Calculated properties

Formula, Space group, Case, Functional, Remark, Result
orthorhombic beryllium silicon nitride, #33, -, a search for surface states (r2SCAN), -, calculated in-gap extent of unoccupied surface states below the bulk CBM 1.17 eV; calculated extent of occupied surface states into the band gap 0.41 eV; calculated energy range of the band gap covered by surface states 1.58 eV
Au2BaGe2, #139, -, r²SCAN, -, formation energy per atom -0.52 eV per atom
InPt, #12, -, revTPSS, -, formation energy per atom -0.48 eV per atom
AlInSrTe4, #23, -, r²SCAN, -, net spin moment 0.00 μ_B/atom
Nd4Bi3, I-43d, -, r²SCAN, -, formation energy per atom -1.03 eV per atom
AsIrTe, #198, He interstitial defect (He_i), r²SCAN, in a cell of 12 atoms, single-atom helium binding energy in the host -2.26 eV; effective volume of one added helium atom 5.5 Å^3
ZrMoN, P4/nmm, -, r²SCAN, -, formation energy per atom -1.27 eV per atom
HfI6In2, #148, gap: HSE06, "the Bethe-Salpeter equation (on r2SCAN's bands, from HSE06's gap)", -, excitation energy of the lowest bright exciton (using the HSE06 band gap) 2.13 eV